Simulation summary

| crystal | symmetry | method | result |
|---|---|---|---|
| BiNaSiS4 | P21/c, no. 14 | DFT-r2SCAN | nearest neighbours (Si–S) 2.10 Å; nearest neighbours (Bi–S) 2.71 Å; nearest neighbours (Na–S) 2.95 Å |
| Sn2GeF6 | P-1, no. 2 | DFT-r2SCAN | nearest neighbours (Ge–F) 1.86 Å; nearest neighbours (Sn–F) 2.05 Å |